| Formula | Symmetry | System | Theory | Remark | Base-10 logarithm of the net-transport diffusion coefficient of silicon, as distinct from its tracer value, in cm²/s at 100 °C | Base-10 logarithm of the net-transport diffusion coefficient of silicon, as distinct from its tracer value, in cm²/s at 300 °C | Base-10 logarithm of the net-transport diffusion coefficient of silicon, as distinct from its tracer value, in cm²/s at 400 °C |
|---|---|---|---|---|---|---|---|
| CoSi2 | Fm-3m | 0.2 at.% excess Si | RPBE + transition-state theory with r2SCAN vibrations | the same calculation in r2SCAN missed its lab check on diffusion in compounds; the vibrations may not be converged with the k-points; a lower path may exist | -35.6 | -24.7 | -21.7 |